Computed values

Compound; Symmetry; System; Functional; Quasiparticle weight Z at the Fermi level by G0W0 from r2SCAN; Narrowing of the bands at the Fermi level by G0W0 from r2SCAN [%]; Occupied bandwidth by G0W0 from r2SCAN [eV]
tetragonal Hf₃Ge₂; P4/mbm; start: r²SCAN; G0W0@r²SCAN; 0.72; 1; 6.18